Calculated properties

compound & space group & method & mean Pt-site bond distance (CN = 12) [Å] \\
\hline
PtAl$_7$ intermetallic & P2/m & DFT-r2SCAN & 2.770 \\